DFT results

DFT-r2SCAN run on antipolar orthorhombic (Pbca) Hf0.5Zr0.5O2 doped with 6.25 cat.% Er, charge-compensated by oxygen vacancies on 1.56% of the O sites, epitaxially strained to the (111) plane of the polar phase at +2% biaxial strain, in its own lowest-energy orientation, single Hf15Zr15Er2O63 SQS (remark: not checked against measurements) finished: smallest of the three pseudocubic lattice parameters = 5.092 Å, intermediate pseudocubic lattice parameter = 5.147 Å, longest pseudocubic lattice parameter = 5.299 Å
RPBE ΔSCF on r2SCAN+rVV10 geometries run on pristine Pt(111), surface Pt atom (bonded to 9 Pt, and to C of the adsorbate; 0.2 Å above the adsorbate-free surface's top heavy atom; one of 2 alike) beside reacted AlMe3 (split into CH3Al (on Pt) and 2 × CH3 (on Pt)), surface coverage 0.94 nm⁻² (remark: its lab check passed, but had no case like this; other products may be lower) finished: Pt 4f7/2 binding energy (referenced to the Fermi level, calibrated to one measured line) = 71.45 eV, binding energy offset of the platinum 4f7/2 photoemission peak from the substrate's own peak = 0.39 eV
r2SCAN with half a core hole run on amorphous gallium zinc oxide with an atomic Ga:Zn ratio of 1:1, O atom (neighbours Ga at 1.85 Å (which has 4 O), Ga at 1.92 Å (4 O), Ga at 2.01 Å (5 O), Zn at 2.22 Å (4 O); 2.58 Å from the defect) at an O vacancy (charge +2; the missing O was bonded to 1 Ga and 3 Zn; nearest metals Ga at 2.1 Å, Zn at 2.2 Å, Zn at 2.2 Å, Zn at 2.2 Å and Ga at 3.0 Å), broadening = 1 eV, energy calibrated to expt. ZnO peak (remark: such values missed their lab check; a learned potential made the glass; includes a lasting rearrangement of the glass) finished: O K-edge absorption threshold (taken at a cross-section of 0.25 Mb) = 533.25 eV, E_centroid (O K-edge XAS, 528–548 eV) = 539.37 eV, location of the 1st of 2 maxima in the O K-edge absorption cross-section = 535.4 eV, O K-edge absorption peak energy (2nd of 2 peaks) = 538.8 eV
rev-vdW-DF2 run on (CH2)_N in free-standing monolayer h-BN (remark: the same atoms are lower as another defect; a lower bound, as the guest's own compounds aren't counted; not checked against measurements) finished: formation energy for q = 0, B-rich, with μ_C set by graphite and μ_H by H2 gas = 2.17 eV, formation energy for q = 0, N-rich, with μ_C set by graphite and μ_H by H2 gas = 4.72 eV
DFT-HSE06 run on Si vacancy with added 2 H near the interface of pseudomorphic Si0.75Ge0.25 on Si(001), 3.4 angstroms inside the silicon from interface 1 (remark: one site in one model; a nearby site is lower; a lower state of another sort isn't counted; not checked against measurements) finished: energy required to remove 2 H as free atoms, with the charge staying at 0 = 6.15 eV, dissociation energy into 2 free H atoms, Fermi level at the VBM of Si0.75Ge0.25 = 6.15 eV, binding energy of 2 H atoms with respect to free atoms, positive for bound, Fermi level at the middle of the Si0.75Ge0.25 band gap = 6.15 eV
transition-state theory on rev-vdW-DF2 on r2SCAN+rVV10 geometries run on SnO2 (amorphous), one He atom (remark: not checked against measurements; a learned potential made the glass; uncertain by an order of magnitude or more; a real film may be far more permeable) finished: common logarithm of the infinite-dilution permeability in mol m⁻¹ s⁻¹ Pa⁻¹ at T = 25 °C (median of 5 supercells) = -42.4, common logarithm of the infinite-dilution permeability in mol m⁻¹ s⁻¹ Pa⁻¹ at T = 200 °C (median of 5 supercells) = -31.7, common logarithm of the infinite-dilution permeability in mol m⁻¹ s⁻¹ Pa⁻¹ at T = 400 °C (median of 5 supercells) = -26.3
LAK with a full core hole on r2SCAN geometries run on amorphous gallium zinc oxide with an atomic Ga:Zn ratio of 1:5, O atom (neighbours Ga at 1.87 Å (which has 4 O), Zn at 1.91 Å (3 O), Zn at 2.07 Å (4 O), Zn at 2.10 Å (4 O); 2.84 Å from the defect) at an O vacancy (charge +2; the missing O was bonded to 4 Zn; nearest metals Zn at 1.9 Å, Zn at 2.4 Å, Zn at 2.7 Å, Zn at 2.8 Å and Ga at 3.1 Å), broadening = 1 eV, energy calibrated to expt. ZnO peak (remark: not checked against measurements; a learned potential made the glass; includes a lasting rearrangement of the glass) finished: maximum cross-section σ_max of the 1st of 2 O K-edge absorption peaks = 0.93 Mb, O K-edge XANES peak height (absolute cross section, 2nd of 2 peaks) = 1.09 Mb
DFT-r2SCAN run on amorphous phase of In-Ga-Zn-O with 3:2:1 cation stoichiometry, O atom (bonded to 2 In and 1 Ga; 1.83 Å from the defect) at interstitial H (charge -1; as a hydroxyl; nearest metals In at 2.4 Å, Zn at 2.4 Å, In at 2.5 Å, Ga at 2.6 Å and In at 3.1 Å) (remark: such values missed their lab check; a learned potential made the glass; metals trap two of the electrons, and in HSE06 such forms are almost never as stable as charge +1) finished: ¹⁷O C_Q = 4.99 MHz, asymmetry ηQ of the quadrupole coupling tensor = 0.48
LAK + Landauer transport run on fcc Cu(111)/O/fcc Cu(111) junction with 15.1 O atoms per nm², stacking from bottom to top, close-packed rows parallel, leads aligned (remark: the same calculation in r2SCAN missed its lab check on sharp joins of pure metals; an idealized interface) finished: AR = 2.35 fΩ m², ⟨R⟩, average electron reflection probability = 72.4 %, conductance per area from the Landauer formula = 0.3085 ×10¹⁵ S/m²
r2SCAN+rVV10 run on Mn_n cluster (n = 6) adsorbed on a 1T-phase HfS2 monolayer, adsorption only, no surface reaction (remark: this method missed its lab check; the flat form isn't level) finished: heaped or upright minus flat-lying energy difference = -0.55 eV
r2SCAN on HSE06 geometries run on monoclinic HfO2 [P21/c, monoclinic], Cu in an interstitial position complexed with S replacing O (Cu_i–S_O), charge +2, spin 1/2, on the O site with 3 Hf at a mean 2.08 Å, about C1 symmetry, nucleus: O with 1 Cu at 1.93 Å and 3 Hf at 2.12 to 2.26 Å, 1.93 Å from the atom with the most spin (remark: in a test radical the isotropic part was over 25% off the all-electron value) finished: isotropic part of the ¹⁷O hyperfine tensor = -39.9 MHz, anisotropic part b of the ¹⁷O hyperfine interaction (A∥ = a_iso + 2b) = -15.7 MHz
DFT (LDA) run on bilayer of WSiGeN4 (N-Si-N-W-N-Ge-N from the bottom) on MoSi2N4 sliding from AbBcBbA BcCaCcB to AbBcBbA CaAbAaC stacking, stacking sequence read from the bottom up, capital letters denote anions, lattice-matched by strain (remark: not checked against measurements; the LDA lacks long-range dispersion) finished: interlayer binding energy (in AbBcBbA CaAbAaC stacking) = 9.58 meV/Å²
r2SCAN with HSE06 band edges run on cubic TiSrO3 [Pm-3m, cubic], Ba replacing Ti (BaTi), each chemical potential set to the energy per atom of the pure element (remark: not converged with the cell's size; not checked against measurements) finished: midgap formation energy = 9.28 eV, most stable charge state with the Fermi level at midgap = -2 e
r2SCAN+rVV10 with HSE06 band edges run on Bi3SbTe6 [R-3m, rhombohedral], Na in an interstitial position (Na_i), ordered phase of the alloy (remark: a lower state may be missing; this method missed its lab check) finished: highest stable defect charge state = 1 e, lowest stable defect charge state = 0.00 e
optB88-vdW//rev-vdW-DF2 run on MoI4/N(CH3)2-covered tetragonal MoSi2(112) (Si-terminated, 4.0 N(CH3)2/nm²), slab area 1.24 × 10⁻¹⁴ cm² per cell (remark: the same calculation in rev-vdW-DF2 missed its lab check on clean surfaces; it may split as it lands; an adsorbed state may be short-lived; it binds differently on the clean surface) finished: adsorption energy relative to that on the clean surface (positive = destabilized) = 2.57 eV
harmonic transition-state theory on RPBE//rev-vdW-DF2 run on step H2* + Cl* → HCl* + H* on Ir(111) with a preadsorbed Cl coverage of 7.8 nm⁻², slab area 1.03 × 10⁻¹⁴ cm² per cell (remark: the layer rearranges into a higher form than its reference, and a lower one may exist; the search may have missed a lower arrangement of the layer) finished: log₁₀(k1/s⁻¹), forward step, per site with θ = 1 for each adsorbed reactant, T = 200 °C = 9.4, log₁₀(k1/s⁻¹), forward step, per site with θ = 1 for each adsorbed reactant, T = 300 °C = 10.0, log₁₀(k1/s⁻¹), forward step, per site with θ = 1 for each adsorbed reactant, T = 400 °C = 10.4, log10 kb (s⁻¹ per site, unit coverages) at 300 °C = 2.5